compound  symmetry  functional  effective mass of electrons [m0]
KBaHgSb  F-43m  DFT-PBEsol  0.18